Calculated properties

r²SCAN gives YMg4Co [Pmma] an Y 4d partial density of states at the Fermi level per eV per Y atom of 0.90 and a Co 3d partial density of states at the Fermi level per eV per Co atom of 0.37.
r2SCAN+U gives K2CeAlSi4O12 [C2/c] a net magnetic moment μ of 0.05 μB/atom.
r²SCAN gives CsCd2F6 [P-31m] a net magnetic moment μ of 0.11 μB/atom.
r2SCAN+rVV10 gives InW3Te3 [P63/m] an electric field gradient (EFG) V_zz at indium nuclei of 0.23 ×10²¹ V/m², an asymmetry parameter η of the In EFG tensor of 0.00, an unsigned quadrupole coupling constant (QCC) of In of 4.26 MHz, a highest zero-field quadrupole resonance frequency of the In nuclei of 0.710 MHz, an electric field gradient (EFG) V_zz at tungsten nuclei of -25.6 ×10²¹ V/m² and an asymmetry parameter η of the W EFG tensor of 0.08.